Compound	Symmetry	Case	Functional	Work function Φ [eV]
BPSi2	#122	(110) surface, film thickness 5.3 Å	r2SCAN	4.81
CuNiSc	#63	(100) surface, film thickness 5.9 Å	LDA	3.83
Nb3Rh7	C2/m	(100) surface, 20.6 Å film	r2SCAN+D3(BJ)-ATM	4.00
SnAs (tin monoarsenide)	-	(10-10) film, ca. 10 Å thick, outermost arsenic exchanged for phosphorus	r2SCAN	5.02
CoPt4	-	(10-11) film, approx. thickness: 7 Å, orientation: {733} (parent cubic basis), substitution: Pd for outermost Pt	PBEsol	5.32
Mg3Hf2	R-3m	(11-20) surface, 6.3 Å film	HSE06	3.27
AlAu2	#225	(110) surface, film thickness 12.7 Å	HSE06	4.66
Ge3PdSc3	#12	(100) surface, film thickness 9.5 Å	r2SCAN+rVV10	3.78
Fe4MnNi	#38	(010) surface, film thickness 5.7 Å	LDA	3.94
LaLiSn2	#63	(001) surface, film thickness 11.3 Å	PBEsol	3.76
Pt2B	Pnnm	(010) surface, 8.4 Å film	HSE06	5.03
AsSTh	#129	(100) surface, film thickness 4.0 Å	r2SCAN	4.84